Computed values

ordered Sc0.125Al0.875N in Cm, vanadium incorporated on the aluminum sublattice, an ordered alloy, on the 2a site with 4 N neighbours at a mean 1.91 Å | DFT-HSE06 (remark: less sure for a partly filled d or f shell; a charge may not be stable; the host's gap may be too narrow; this method missed its lab check) | (-2/-1) CTL above the VBM: 5.16 eV | (-2/-1) CTL below the CBM: 0.18 eV
the gas-phase reaction MoH2Cp2 + Si(NH2)(OSiH3)3 → MoH(NH2)Cp2 + SiH(OSiH3)3, second reactant: a molecular model of an amino group on oxide; surface modeled: silicon oxynitride | ωB97M-V//ωB97X-D3(BJ) (remark: not checked against measurements) | H(products) − H(reactants) at 298 K: 141.6 kJ/mol | ΔrG(100 °C, 1 bar): 144.4 kJ/mol | ΔrG(200 °C, 1 bar): 145.1 kJ/mol | ΔrG(300 °C, 1 bar): 145.7 kJ/mol | ΔrG(400 °C, 1 bar): 146.4 kJ/mol
Rh (elemental rhodium) in Fm-3m, (111) cleavage through a layer of substitutional Au on Rh sites, 4.0 Au per nm² or 1 per 4 primitive cells of the plane, neutral cell, cut between atomic planes 2.19 Å apart | DFT-r2SCAN (remark: r2SCAN probably overstates the clean faces' magnetism) | rigid separation energy in the large-separation limit: 3.955 J/m²
the gas-phase dissociative ionization e⁻ + SnMe2(CF3) → SnMe(CF3) + CH3⁺ + 2 e⁻ | CCSD(T)//ωB97X-D3(BJ) (remark: not checked against measurements) | reaction threshold energy from thermochemistry at 0 K: 11.38 eV